First-principles data

Ca₆Sb₃Br₂Cl (P31m, No. 157)
functional: LAK
remark: doubtful
hole effective mass (harmonic mean over directions): 0.854 m₀

β-quartz germanium dioxide
functional: r²SCAN+D3(BJ)
remark: doubtful
hole effective mass (harmonic mean over directions): 3.480 m₀

Fe2P-type Pd₂Ge, +4.5% biaxial strain in the (10-10) plane
functional: GGA-PBEsol
cell length c: 3.597 Å
calculated density: 10.38 g/cm^3
⟨dNN⟩: 2.487 Å
shortest Ge–X distance (X in the first shell): 2.430 Å
longest Ge–X distance (X = first-shell neighbor): 2.927 Å
εzz (z normal to the (101̄0) plane): -5.516 %
expt.: unstrained Pd2Ge (Fe2P type, P-62m): a = 6.712, c = 3.408 Å, density 10.69 g/cm³ (X-ray density)

CoFePd3Ni3 (P-4m2)
functional: GGA-PBEsol
calculated energy gap: 0.00 eV